ordered Hf$_{0.5}$Ti$_{0.5}$O$_2$ (R-3m, #166) (external pressure of 20 GPa) was studied in MACE-MPA-0 (machine-learned potential), where its volume per atom equals 9.4 Å³/atom.